DFT results

formula; space group; method; remark; enthalpy of mixing ΔH_mix from the Fm-3m end members Cs3ScF6 and Rb3ScF6 [meV/atom]
Cs2RbScF6; Fm-3m, no. 225; MS0; doubtful: the cell and its end members may not have kept one structure; -36.57